Simulation summary

According to PET-MAD-S 1.6 (machine-learned potential), Ca3Hf3Si2C2 in P-4m2 has a lowest zone-center optical phonon frequency (negative if imaginary) of 59.88 1/cm.

At the DFT (r2SCAN) level, CaGaGeH in P3m1 shows a lowest zone-center optical phonon frequency (negative if imaginary) of 143.1 1/cm.

At the SevenNet-0 (machine-learned potential) level, Bi1 O6 Sc1 Y2 in R3, #146 shows a lowest zone-center optical phonon frequency (negative if imaginary) of 98.33 1/cm.

According to PET-OMAD-S (machine-learned potential), Pt8In2Bi in P4/mmm has a lowest zone-center optical phonon frequency (negative if imaginary) of 44.77 1/cm.

At the PBE+D3(BJ) level, ZrCl4 in P2/c (-1.2% uniaxial strain along [100]) shows a lowest zone-center optical phonon frequency (negative if imaginary) of 45.30 1/cm, a mean electronic dielectric constant ε∞ of 3.392 and a long-wavelength index of refraction (isotropic average) of 1.842.

According to PET-OMat-S (machine-learned potential), C1 Sn7 in P-43m, #215 has a lowest zone-center optical phonon frequency (negative if imaginary) of 40.72 1/cm.

According to TPSS, a two-dimensional (2D) nanosheet of PbI2 (lead diiodide) (-1% equibiaxial in-plane strain) has a lowest zone-center optical phonon frequency (negative if imaginary) of 59.68 1/cm.

According to MACE-MPA-0 (machine-learned potential), Hf1 S4 Tl2 Zn1 in C2/m, #12 has a lowest zone-center optical phonon frequency (negative if imaginary) of -42.48 1/cm.

According to PET-OMAD-S (machine-learned potential), Sn2GeSi3N8 in Pm has a lowest zone-center optical phonon frequency (negative if imaginary) of 82.92 1/cm.

At the DFT (PBEsol) level, Sr in P63/mmc shows a lowest zone-center optical phonon frequency (negative if imaginary) of 29.05 1/cm.

At the PBE+D3(BJ) level, γ-In2S3 in P-3m1 (+2% biaxial strain in the (0001) plane, other dimensions held) shows a lowest zone-center optical phonon frequency (negative if imaginary) of -105.9 1/cm.

According to rVV10, Au2 Ge2 Te5 in P-3m1, #164 has a lowest zone-center optical phonon frequency (negative if imaginary) of -43.53 1/cm.

At the PBE+D3(BJ) level, TaTe2 (tantalum(IV) telluride) in P63/mmc, #194 shows a lowest zone-center optical phonon frequency (negative if imaginary) of 27.76 1/cm.

At the MACE-MPA-0+D3(BJ) (machine-learned potential) level, BaSrAs4O12 in P2/m shows a lowest zone-center optical phonon frequency (negative if imaginary) of 65.57 1/cm.

According to DFT (LDA), Mg1 Se2 Zn1 in R3m, #160 ((0001)-plane biaxial strain: +0.75%) has a lowest zone-center optical phonon frequency (negative if imaginary) of 52.81 1/cm.

According to PET-OMAD-S (machine-learned potential), SrBr2 (strontium dibromide) in P42/mnm, #136 (fixed CaBr2 cell) has a lowest zone-center optical phonon frequency (negative if imaginary) of -45.26 1/cm.